DFT results

When a Mo atom (bonded to 2 O and 2 Cl, and to O of the surface) of intact adsorbed MoO2Cl2 on AlN(0001), with OH on three in four of the top Al atoms and H2O on the rest (coverage 1.00 per nm²) is calculated with r2SCAN on r2SCAN+rVV10 geometries (remark: the slab has an unscreened polarization field; the surface is metastable, as it has a lower form; less sure, as electrons probably drifted into a level that the hole pulls down), the Bader charge of Mo (with the core hole, counting its charge) is 2.21 e and the adsorbate's gain of Bader electrons with the core hole (which overstates the charge transfer) is 0.36. We ran r²SCAN on Mo diffusing by the vacancy mechanism in Nb4N3 (space group I4/mmm) (on the Nb sublattice, in a pair with one Nb vacancy) and found that its Bader charge of Mo (in the lowest state) is 0.85 e, its magnetic moment of Mo (in the lowest state) is 0 μB, its relaxation volume (in the lowest state) is -5.7 Å³ and its shortest Mo-N distance (in the lowest state) is 2.13 Å. When a Mo atom (bonded to 6 F, and to As of the surface) of intact adsorbed MoF6 on bare (110) face of GaAs (surface coverage 0.74 nm⁻²) is calculated with r2SCAN on r2SCAN+rVV10 geometries, the Bader charge of Mo (ground state) is 2.88 e. We ran r2SCAN on r2SCAN+rVV10 geometries on a surface Mo atom (bonded to 10 Mo, and to O of the adsorbate; level with the adsorbate-free surface's top heavy atom) beside intact adsorbed 2,2,6,6-tetramethyl-3,5-heptanedione (enol) on pristine molybdenum (110) substrate (surface coverage 0.65 nm⁻²) and found that its Bader charge of Mo (ground state) is 0.26 e and its Bader charge of Mo (with the core hole, counting its charge) is -0.19 e. When the F_S–P_S complex in 2H-molybdenum disulphide (2H structure, lattice parameters fixed at measured values, net charge 0) is calculated with r²SCAN, the Bader charge of Mo (one atom 1.7 Å from the defect's centre) is 1.21 e, the Bader charge of S (mean over 2 atoms 2.7 Å from the defect's centre) is -0.64 e, the Bader charge of Mo (one atom 2.8 Å from the defect's centre, the lower in value of 2 sorts there) is 1.17 e, the Bader charge of Mo (one atom 2.8 Å from the defect's centre, the higher in value of 2 sorts there) is 1.31 e, the Bader charge of S (mean over 2 atoms 3.4 Å from the defect's centre) is -0.63 e and the Bader charge of Mo (one atom 3.6 Å from the defect's centre, the lower in value of 2 sorts there) is 1.18 e. When a Mo atom (bonded to 6 F, and to O of the surface) of intact adsorbed MoF6 on bare (101) surface of anatase TiO2 (surface coverage 0.86 nm⁻²) is calculated with r2SCAN on r2SCAN+rVV10 geometries (remark: at best metastable, as a reacted form is lower), the Bader charge of Mo (ground state) is 3.12 e. When amorphous ZrSiO4 with one added Mo atom (q = +2, ensemble mean over amorphous models, lowest-energy site in each) is calculated with r²SCAN (remark: a learned potential made the glass), the Bader charge of Mo is 1.56 e and the net spin moment is 3 μB. When a Mo atom (bonded to 5 Cl, and to 2 Si and 2 Ti of the surface) of intact adsorbed MoCl5 on clean (001) face of TiSi2 in the C54 structure (surface coverage 0.64 nm⁻²) is calculated with r2SCAN on r2SCAN+rVV10 geometries (remark: the thin slab distorts; the surface is metastable, as it has a lower form; at best metastable, as a reacted form is lower), the Bader charge of Mo (ground state) is 1.14 e, the Bader charge of Mo (with the core hole, counting its charge) is 0.72 e, the local spin moment of Mo (ground state) is 0.94 μB, the local spin moment of Mo (with the core hole) is 0.00 μB and the adsorbate's gain of Bader electrons with the core hole (which overstates the charge transfer) is 1.26. We ran r2SCAN on r2SCAN+rVV10 geometries on a Mo atom (in F5Mo; bonded to 5 F, and to O of the surface) of reacted MoF6 (split into F5MoO (with O from the slab, on In) and F (on In)) on fluorinated bixbyite In2O3(111), with 3.4 bridging F per nm² (coverage 0.56 per nm²) (remark: other products may be lower; less sure, as electrons probably drifted into a level that the hole pulls down) and found that its Bader charge of Mo (with the core hole, counting its charge) is 2.70 e and its adsorbate's gain of Bader electrons with the core hole (which overstates the charge transfer) is 0.97.